Computed values

* ThNbC2 (space group Pnma), (001) surface: r2SCAN+rVV10 vacuum work function 4.04 eV